Simulation summary

Formula; Space group; System; Method; Calculated min. direct gap [eV]
Ge5Si3; P3m1; +1.6% uniaxial strain along [1-100]; PBE0; 1.519